With r²SCAN+U, with HSE06's ε∞, we obtain for wolframite-type MnMoO4 a highest zone-centre vibrational frequency including the LO shift of 875 1/cm and a maximum refractive index n over all polarization directions of 2.45.
With r²SCAN, with HSE06's ε∞, we obtain for K2V3O8 fresnoite a highest zone-centre vibrational frequency including the LO shift of 1051 1/cm.
With r²SCAN+U, with HSE06's ε∞, we obtain for cubic Li4CoF7 in F-43m, cubic a highest zone-centre vibrational frequency including the LO shift of 676 1/cm.
Calculations on monoclinic Sc2V3O8 in C2/m, monoclinic with r²SCAN, with HSE06's ε∞ yield a highest zone-centre vibrational frequency including the LO shift of 828 1/cm.
With r²SCAN+U, with HSE06's ε∞, we obtain for åkermanite-type Sr2CoSi2O7 a highest zone-centre vibrational frequency including the LO shift of 1070 1/cm.
With r²SCAN+U, with HSE06's ε∞, we obtain for orthorhombic CuNiMnO4 in Imma, orthorhombic a highest zone-centre vibrational frequency including the LO shift of 710 1/cm and a zero-frequency birefringence of 1.53.
Calculations on orthorhombic LuVO3 in Pnma, orthorhombic with r²SCAN+U, with HSE06's ε∞ yield a highest zone-centre vibrational frequency including the LO shift of 717 1/cm.
Calculations on monoclinic Li3Co3Ge6O16 in P21, monoclinic with r²SCAN+U, with HSE06's ε∞ yield a highest zone-centre vibrational frequency including the LO shift of 763 1/cm.
Calculations on Ca2CoSi2O7 in P-421m with r²SCAN+U, with HSE06's ε∞ yield a highest zone-centre vibrational frequency including the LO shift of 1090 1/cm.
Calculations on double perovskite Gd2ZnTiO6 with r²SCAN+U, with HSE06's ε∞ yield a highest zone-centre vibrational frequency including the LO shift of 690 1/cm and a maximum refractive index n over all polarization directions of 2.16.
With r²SCAN+U, with HSE06's ε∞, we obtain for pseudobrookite Fe2TiO5 a highest zone-centre vibrational frequency including the LO shift of 848 1/cm and a maximum refractive index n over all polarization directions of 2.29.